Calculated properties

the NbRu(101) [P4/mmm]/Si(110) [Fd-3m] interface was studied in r2SCAN+rVV10 (remark: this method failed a lab check: work of separation), where its work per unit area to separate the interface into two free surfaces equals 3.76 J/m².
Within r2SCAN+rVV10, the Pd2B(101) [Pnnm]/CaTiO3(010) [Pnma] interface (remark: this method failed a lab check: work of separation) is found to have a work per unit area to separate the interface into two free surfaces of 1.32 J/m².
the Sr3P2O8(0001) [R-3m]/InGaSb2(100) [P-4m2] [zincblende (110)] interface was studied in r2SCAN+rVV10, where its work per unit area to separate the interface into two free surfaces equals 0.24 J/m², its shortest nearest-neighbor distance across the interface equals 3.33 Å and its interface dipole Δ equals -0.36 eV.
Fd-3m TiW(100) [bcc (100)] on Pnnm OsAs2(101) was studied in r2SCAN+rVV10 (remark: this method failed a lab check: work of separation), where its work per unit area to separate the interface into two free surfaces equals 4.21 J/m².